First-principles data

## PbSnSeTe in SnS-type monolayer form, Sn and Se up, Pb and Te down, relaxed from a polar initial structure
DFT (r2SCAN) results
remark: not checked against measurements
effective charge of a metal atom over its polar displacement: 4.6 e